DFT results

Hg6Cd2Se3STe4 (Pm, no. 6) by Stillinger-Weber (force field) -> Voigt–Reuss–Hill shear modulus 18.27 GPa, modulus of elasticity (Hill average) 48.53 GPa, maximum zone-centre phonon frequency ω_max of the modelled cell 335.6 cm⁻¹, E_mix (ref. Hg3CdSe2Te2 and Hg3CdS2Te2, both R3m) 2.707 meV per atom, Poisson's ratio (Voigt–Reuss–Hill average) 0.328, longitudinal sound velocity vl (polycrystalline) 3.076 km/s
Hf5Fe4Pd (P4/mmm, no. 123) by PET-OMat-S (machine-learned potential) -> Voigt–Reuss–Hill shear modulus 63.11 GPa, modulus of elasticity (Hill average) 167.0 GPa, C11 265.6 GPa, C12 85.13 GPa, C13 116.8 GPa, C33 249.9 GPa
Sn4GeSe5 (I4, no. 79) by GGA-PBEsol -> Voigt–Reuss–Hill shear modulus 23.96 GPa, modulus of elasticity (Hill average) 62.02 GPa, C11 127.6 GPa, C12 26.23 GPa, C13 7.59 GPa, C33 117.1 GPa
MnAu2Ag (I-4m2, no. 119) by SevenNet-l3i5 (machine-learned potential) -> Voigt–Reuss–Hill shear modulus 18.40 GPa, modulus of elasticity (Hill average) 52.38 GPa, C11 129.8 GPa, C12 96.87 GPa, C13 108.0 GPa, C33 143.3 GPa